First-principles data

| Formula | Symmetry | Functional | V/N [Å3/atom] |
|---|---|---|---|
| MoCo2 | Fd-3m | DFT (PBEsol) | 11.6 |